Computed values

Se-doped 4H-SiC (P6₃mc, 1.56% of Si sites substituted, 7.6×10²⁰ cm⁻³), neutral impurity under periodic boundary conditions, cubic-like (k) site surrounded by 4 C, site-symmetry group 3m, cell held at the undoped r2SCAN lattice, without spin-orbit coupling by LAK on r2SCAN geometries (remark: not checked against measurements; another form is close in energy, and other methods may prefer it) -> shift on doping of the lowest level into which the conduction band edge splits -0.142 eV, spectral weight of the lowest level into which the conduction band edge splits 73 %, shift on doping of the second-lowest level into which the conduction band edge splits 0.091 eV, spectral weight of the second-lowest level into which the conduction band edge splits 16 %
HfS₂ in space group P-3m1 doped to 3.1×10²⁰ cm⁻³ with N on the S sublattice (1.04% of sites), bulk layered material, ordered neutral dopants, lattice constants fixed at pristine r2SCAN+rVV10 values, SOC neglected by LAK on r2SCAN+rVV10 geometries (remark: not checked against measurements) -> shift on doping of the lowest level into which the conduction band edge splits -0.042 eV, spectral weight of the lowest level into which the conduction band edge splits 77 %, shift on doping of the second-lowest level into which the conduction band edge splits 0.332 eV, spectral weight of the second-lowest level into which the conduction band edge splits 13 %
β-Ga2O3 (C2/m) with Re on 8.33% of the Ga sites (3.2×10²¹ cm⁻³), periodic array of neutral dopants, site beside 6 O, at the undoped r2SCAN lattice, no spin-orbit coupling by HSE06 on r2SCAN geometries (remark: not checked against measurements) -> shift on doping of the lowest level into which the conduction band edge splits (minority spin) -0.394 eV, spectral weight of the lowest level into which the conduction band edge splits (minority spin) 11 %, shift on doping of the second-lowest level into which the conduction band edge splits (minority spin) 0.267 eV, spectral weight of the second-lowest level into which the conduction band edge splits (minority spin) 85 %
Sn-substituted γ-InSe (R3m, 6.25% Sn on the In site, 1.1×10²¹ cm⁻³), bulk layered material, dopants in the neutral charge state, periodically repeated, on the site beside 3 Se and 1 In above the midplane of its layer (along z), pristine-host r2SCAN+rVV10 cell, 3m point symmetry, without SOC by LAK on r2SCAN+rVV10 geometries (remark: not checked against measurements; another form is close in energy, and other methods may prefer it; its carriers are neither clearly free nor bound; the conduction band edge is ill-defined) -> shift on doping of the lowest level into which the conduction band edge splits (minority spin) -0.352 eV, spectral weight of the lowest level into which the conduction band edge splits (minority spin) 49 %, shift on doping of the second-lowest level into which the conduction band edge splits (minority spin) 0.159 eV, spectral weight of the second-lowest level into which the conduction band edge splits (minority spin) 49 %
scandium-doped GaP (F-43m) with a dopant concentration of 7.7×10²⁰ atoms/cm³ (3.12% of the gallium replaced), periodic dopants in charge state q = 0, undoped lattice parameters from r2SCAN, w/o SOC by LAK on r2SCAN geometries (remark: not checked against measurements) -> shift on doping of the lowest level into which the conduction band edge splits -0.180 eV, spectral weight of the lowest level into which the conduction band edge splits 59 %, shift on doping of the second-lowest level into which the conduction band edge splits 0.081 eV, spectral weight of the second-lowest level into which the conduction band edge splits 21 %, shift on doping of the third-lowest level into which the conduction band edge splits 0.451 eV, spectral weight of the third-lowest level into which the conduction band edge splits 9 %
Fd-3m Ge_(1−x)Se_x with x = 0.781% (3.4×10²⁰ substitutional Se atoms per cm³), neutral dopants arranged periodically, fixed undoped r2SCAN cell, without spin-orbit interaction, E_c evaluated at L by TASK on r2SCAN geometries (remark: not checked against measurements; its carriers are neither clearly free nor bound) -> shift on doping of the lowest level into which the conduction band edge splits -0.619 eV, spectral weight of the lowest level into which the conduction band edge splits 9 %, shift on doping of the second-lowest level into which the conduction band edge splits -0.019 eV, spectral weight of the second-lowest level into which the conduction band edge splits 74 %, shift on doping of the third-lowest level into which the conduction band edge splits 0.207 eV, spectral weight of the third-lowest level into which the conduction band edge splits 9 %
AlP (F-43m) with a substitutional carbon concentration of 1.5×10²¹ cm⁻³ (6.25% of the aluminum sublattice), periodic dopants in charge state q = 0, undoped lattice parameters from r2SCAN, w/o SOC by TASK on r2SCAN geometries (remark: not checked against measurements) -> shift on doping of the lowest level into which the conduction band edge splits (majority spin) -0.052 eV, spectral weight of the lowest level into which the conduction band edge splits (majority spin) 91 %, shift on doping of the second-lowest level into which the conduction band edge splits (majority spin) 1.556 eV, spectral weight of the second-lowest level into which the conduction band edge splits (majority spin) 7 %
3C-SiC (F-43m) with Mg on 1.56% of the C sites (7.6×10²⁰ cm⁻³), periodic array of neutral dopants, at the undoped r2SCAN lattice, site symmetry 3m, no spin-orbit coupling by r2SCAN meta-GGA (remark: not checked against measurements; another form is close in energy, and other methods may prefer it) -> shift on doping of the lowest level into which the conduction band edge splits -0.256 eV, spectral weight of the lowest level into which the conduction band edge splits 16 %, shift on doping of the second-lowest level into which the conduction band edge splits 0.027 eV, spectral weight of the second-lowest level into which the conduction band edge splits 82 %